Computed values

With HSE06, we obtain for the (102) surface of KSn2Br5 (space group I4/mcm) (ending in Sn over Br, from the bulk band edges) an ionisation energy of 6.37 eV.
Calculations on a (010) slab of C14H13AgBF4N5 (space group P-1) (outermost layer H (out of HF), subsurface F, F (out of HF) and H, from the bulk band edges) with r2SCAN+rVV10 yield an ionisation energy of 5.77 eV.
With r2SCAN+U, we obtain for a (001) slab of MgAlCrO4 (space group Imma) (outermost layer a half layer of Al2O4, subsurface Mg, from the bulk band edges) an ionisation energy of 7.42 eV.
Calculations on a (10-1) slab of Sr6Bi2AsP (space group P21/c) (outermost layer 2 Sr, subsurface Sr, from the bulk band edges) with r2SCAN+rVV10 yield an ionisation energy of 3.16 eV.
Calculations on the (100) surface of TiAuIn (space group F-43m) (ending in TiIn over Au, from the bulk band edges) with HSE06 yield an ionisation energy of 4.73 eV.
Calculations on a (100) slab of CrGeSbO6 (space group P42nm) (outermost layer 3 O, subsurface CrGeSb, from the bulk band edges) with r2SCAN+U yield an ionisation energy of 7.93 eV.
Calculations on a (021) slab of MnF5 (space group Pnma) (outermost layer a half layer of F, subsurface F, 2 F, Mn, 2 F, a half layer of F and F, from the bulk band edges) with r2SCAN+rVV10 (remark: The electron affinity lies outside the usual range, so it may be wrong) yield an ionisation energy of 9.63 eV.
Calculations on a (10-10) slab of CsMgBr3 (space group P63/mmc) (outermost layer CsBr, subsurface 2 Br, from the bulk band edges) with r2SCAN+rVV10 yield an ionisation energy of 5.99 eV.
Calculations on the (11-20) surface of BaB12H12 (space group P31c) (ending in half a plane of H over half a plane of H, half a plane of H, B, H, B, B, half a plane of H and B, from the bulk band edges) with r2SCAN yield an ionisation energy of 7.94 eV.
With r2SCAN+rVV10, we obtain for the (001) surface of HfNBr (space group Pmmn) (ending in Br over Hf, from the bulk band edges) an ionisation energy of 6.38 eV.
Calculations on a (010) slab of SmBS3 (space group Pna21) (outermost layer S, subsurface S, from the bulk band edges) with r2SCAN (remark: 4f levels left out) yield an ionisation energy of 6.45 eV.
With r2SCAN, we obtain for a (001) slab of CaNb2O6 (space group C2/m) (outermost layer O, subsurface Nb, O and O, from the bulk band edges) an ionisation energy of 6.83 eV.
With HSE06, we obtain for a (01-12) slab of Cs2KVF6 (space group R-3m) (outermost layer KVF4, subsurface F, from the bulk band edges) an ionisation energy of 5.10 eV.
Calculations on a (11-20) slab of BiGaF6 (space group R-3) (outermost layer F, subsurface 2 F, from the bulk band edges) with HSE06 yield an ionisation energy of 9.51 eV.
With HSE06, we obtain for the (110) surface of Y2HfO5 (space group Cmcm) (ending in 2 O over O, from the bulk band edges) an ionisation energy of 6.85 eV.
With HSE06, we obtain for the (110) surface of Ca2MnTa2O8 (space group C2/c) (ending in CaO over O, from the bulk band edges) an ionisation energy of 4.49 eV.
With r2SCAN, we obtain for a (100) slab of Sr2GaNbO6 (space group I4/m) (outermost layer a half layer of O, subsurface a half layer of O and Sr2GaNbO2, from the bulk band edges) an ionisation energy of 6.88 eV.
Calculations on the (10-1) surface of Ca2CoWO6 (space group P21/c) (ending in O over O, from the bulk band edges) with HSE06 yield an ionisation energy of 6.87 eV.
Calculations on a (33-1) slab of Mg2HgTe3 (space group Cc) (outermost layer Mg2HgTe3, subsurface Mg2HgTe3, from the bulk band edges) with HSE06 yield an ionisation energy of 5.97 eV.
With r2SCAN, we obtain for a (10-11) slab of rhombohedral YOF (space group R-3m) (outermost layer F, subsurface Y, from the bulk band edges) an ionisation energy of 7.47 eV.
Calculations on a (001) slab of dehydroxylated pyrophyllite (Al2Si4O11) (outermost layer 2 O, subsurface O, from the bulk band edges) with HSE06 yield an ionisation energy of 8.10 eV.
With r2SCAN+rVV10, we obtain for a (130) slab of BaDyCuTe3 (space group Cmcm) (outermost layer Cu, subsurface Ba, from the bulk band edges) (remark: 4f levels left out) an ionisation energy of 4.03 eV.
Calculations on a (001) slab of PbFCl-type PrOCl (space group P4/nmm) (outermost layer Cl, subsurface Pr, from the bulk band edges) with HSE06 (remark: 4f levels left out) yield an ionisation energy of 8.10 eV.
With r2SCAN, we obtain for a (10-10) slab of BaSn3O4 (space group P-62c) (outermost layer Sn, subsurface BaO, from the bulk band edges) an ionisation energy of 4.56 eV.
With r2SCAN, we obtain for a (210) slab of Lu2TiO5 (space group Pnma) (outermost layer 4 O, subsurface O, from the bulk band edges) an ionisation energy of 6.57 eV.
Calculations on a (211) slab of GeF2 (space group Pnma) (outermost layer a half layer of F, subsurface F, a half layer of Ge, a half layer of F and F, from the bulk band edges) with HSE06 yield an ionisation energy of 8.06 eV.
Calculations on a (010) slab of BiCuPtS3 (space group P212121) (outermost layer BiCuPtS3, subsurface BiCuPtS3, from the bulk band edges) with r2SCAN yield an ionisation energy of 5.24 eV.
Calculations on a (0001) slab of MgNiO3 (space group R-3) (outermost layer Mg, subsurface 3 O, from the bulk band edges) with r2SCAN+U yield an ionisation energy of 8.39 eV.
With HSE06, we obtain for a (211) slab of lithium gallosilicate bromide sodalite (Li4Ga3Si3O12Br) (outermost layer O, subsurface O, a half layer of Li, Li (out of LiO) and GaSiO, from the bulk band edges) an ionisation energy of 8.49 eV.
With HSE06, we obtain for a (010) slab of Y2O2(O2) (space group C2/m) (outermost layer YO2, subsurface YO2, from the bulk band edges) an ionisation energy of 5.60 eV.
With HSE06, we obtain for a (011) slab of Ba3Al2As4 (space group Pnma) (outermost layer Ba, subsurface As, from the bulk band edges) an ionisation energy of 3.07 eV.
Calculations on a (010) slab of La2Mo3O12 (space group C2/c) (outermost layer 4 O, subsurface 2 O, from the bulk band edges) with r2SCAN yield an ionisation energy of 7.71 eV.